Simulation summary

PtFe2 (P-3m1) | DFT-PBE | N(E) within ~0.2 eV of E_F: 1.014 states/eV per atom | ⟨v_F⟩: 3.092 10⁵ m/s | spin polarization near E_F: -64.95 % | maximum spin magnetic moment on a single atom: 2.794 μB
O6 Sn1 Sr1 Zr2 (Pmm2) | SevenNet-l3i5 (machine-learned potential) (remark: without LO-TO splitting) | highest-frequency Γ mode without LO–TO splitting: 690 cm-1
InGa3AlSb5 (R3m), +1% biaxial strain in the (0001) plane | DFT-PBE | lattice parameter a: 4.504 angstrom | unit-cell parameter c: 54.34 angstrom | crystal density: 5.007 g/cc | nearest-neighbor distance averaged over all atoms: 2.712 angstrom | shortest Ga–X distance (X in the first shell): 2.690 angstrom | longest Ga bond length in the first coordination shell: 2.737 angstrom
RuFeSe4 (P2/m) | DFT-PBE | electron effective mass: 1.35 m_0
Cu2 F5 Fe1 (C2/c) | DFT-r2SCAN | net magnetization: 0.62 μB per atom
Ti4CoNiCu2 (P4mm) | DFT-PBE | volume per atom: 14.0 A^3/atom
Cr1 Ge1 Te3, 2D sheet, under an in-plane biaxial strain of +2.4% | DFT-PBE | electron effective mass: 0.62 m_0
N4 V1 Zn4 (P-43m) | MACE-MPA-0 (machine-learned potential) (remark: without LO-TO splitting) | highest-frequency Γ mode without LO–TO splitting: 539 cm-1
CsCu2Cl3 (Cmcm), +3% biaxial strain in the (001) plane | DFT-r2SCAN | elastic strain energy: 1.714 meV/atom | half-trace of the in-plane stress tensor (compression negative): 0.427 GPa
Ag1 Li3 (I4/mmm) | DFT-PBEsol | elastic constant C33: 32.26 GPa | elastic constant C44: 23.20 GPa | VRH Poisson's ratio: 0.324 | polycrystalline longitudinal elastic wave velocity v_l: 3.629 km s⁻¹ | aggregate shear-wave velocity V_S: 1.852 km s⁻¹ | elastic-constant Debye temperature T_D: 244.7 K
NaCl-type CuO | TPSS | N(E) within ~0.4 eV of E_F: 0.765 states/eV per atom
B3 In3 N8 Sc2 (Pm) | DFT-PBEsol | calculated E_g (direct): 0.913 eV
Mn1 O6 Rb1 Se2 (P63mc) | PBE+U | ΔE_f: -1.62 eV per atom
Fe2SiO4 (I-42m), on the lattice of Cu2SiO4 | DFT (LDA) | N(E) within ~0.2 eV of E_F: 0.861 states/eV per atom | spin polarization near E_F: -46.21 % | maximum spin magnetic moment on a single atom: 3.134 μB; vs experiment: unstrained Fe2SiO4 (fayalite, Pnma): ordered moment 4 μB (for Fe, 10 K, M2 site, neutron diffraction)
Cr1 Cs2 F12 Ni3 (R-3m) | DFT-r2SCAN | calculated gap between occupied and unoccupied bands at the sampled k-points (may overestimate the band gap, reported as 0 below 0.1 eV): 0.00 eV
Ti2 W5 (Fmmm), under uniaxial strain of +2% in the [100] direction | BLYP | N(E) within ~0.2 eV of E_F: 0.916 states/eV per atom | elastic strain energy: 5.375 meV/atom | axial stress under uniaxial loading (tensile positive): 4.995 GPa